Calculated properties

When CuAgZnSiSTe3 [#1] is calculated with HSE06, the longest distance from Ag to its first shell of neighbours is 2.771 Å. When CoPdAgIn [#47] is calculated with r2SCAN, the longest distance from Ag to its first shell of neighbours is 2.876 Å. We ran r2SCAN on Au3Ag2 [#12] ((001) in-plane biaxial strain of -1.2%) and found that its longest distance from Ag to its first shell of neighbours is 2.949 Å and its strain normal to the (001) plane is 1.867 %. When Ca6PtAg [#38] (uniaxial [010] strain of +1.5%) is calculated with r2SCAN, the longest distance from Ag to its first shell of neighbours is 3.329 Å and the mean transverse strain is -0.623 %. When MgAg2Al2 [C2/m] (at 3 GPa) is calculated with r2SCAN, the longest distance from Ag to its first shell of neighbours is 3.004 Å and the change in volume is -3.370 %. When Ag2HgBr2I2 [#1] ((010) in-plane biaxial strain of -0.75%) is calculated with r2SCAN, the longest distance from Ag to its first shell of neighbours is 2.833 Å and the strain normal to the (010) plane is 1.089 %. We ran r²SCAN+D3(BJ) on AgAuS [#11] ((100) in-plane biaxial strain of +1%) and found that its longest distance from Ag to its first shell of neighbours is 2.520 Å and its strain normal to the (100) plane is -1.485 %. We ran r2SCAN on Ti2AgAl3 [#65] ((010) in-plane biaxial strain of -0.75%) and found that its longest distance from Ag to its first shell of neighbours is 2.881 Å and its strain normal to the (010) plane is 0.566 %. We ran r2SCAN on CaAg4P2 [#65] ((001) in-plane biaxial strain of +0.8%) and found that its longest distance from Ag to its first shell of neighbours is 2.924 Å and its strain normal to the (001) plane is -0.855 %. We ran r2SCAN on Au5Ag [#65] (uniaxial [010] strain of -1%) and found that its longest distance from Ag to its first shell of neighbours is 2.910 Å and its mean transverse strain is 0.457 %. We ran r²SCAN+D3(BJ) on AgGeSeS2 [C2/m] (+3% biaxial strain in the (001) plane) and found that its longest distance from Ag to its first shell of neighbours is 2.596 Å and its strain normal to the (001) plane is -3.241 %. When Au3Ag4 [#71] (uniaxial [010] strain of +2.4%) is calculated with r2SCAN, the longest distance from Ag to its first shell of neighbours is 2.941 Å and the mean transverse strain is -0.947 %. We ran r2SCAN on Y2CuAgSn [#38] and found that its longest distance from Ag to its first shell of neighbours is 3.043 Å. When Ag4Al3 [Immm] is calculated with r2SCAN, the longest distance from Ag to its first shell of neighbours is 2.976 Å. We ran HSE06 on wurtz-stannite Ag2CdSiS4 ((010) in-plane biaxial strain of +1.6%) and found that its longest distance from Ag to its first shell of neighbours is 2.604 Å and its strain normal to the (010) plane is -1.716 %. When Pt2AgAu [#10] ((001) in-plane biaxial strain of -1%) is calculated with r2SCAN, the longest distance from Ag to its first shell of neighbours is 2.889 Å and the strain normal to the (001) plane is 0.979 %.